Simulation summary

Q: What does DFT (r2SCAN) give for CaZn$_{6}$Si$_{2}$ (#123)?
A: The bulk modulus is 81 GPa.

Q: What does DFT (r2SCAN) give for ZnCN2 (I-42d)?
A: The bulk modulus is 79 GPa.

Task: estimate the DFT (r2SCAN) result for CaLa$_{7}$Sc$_{8}$O$_{24}$ (#6).
Answer: bulk modulus 163 GPa

Q: What does DFT (r2SCAN) give for La$_{2}$C$_{2}$Te (#15)?
A: The bulk modulus is 66 GPa.

Q: What does r2SCAN+rVV10 give for C$_{6}$H$_{7}$N$_{3}$ (#14)?
A: The bulk modulus is 13 GPa.

Q: What does DFT (r2SCAN) give for Sr$_{2}$Pt$_{3}$Zn (#194)?
A: The bulk modulus is 105 GPa.

Task: estimate the r2SCAN+rVV10 result for C$_{5}$H$_{12}$O$_{4}$ (#82).
Answer: bulk modulus 24 GPa

Q: What does DFT (r2SCAN) give for LaAl$_{3}$Si$_{2}$ (#191)?
A: The bulk modulus is 86 GPa.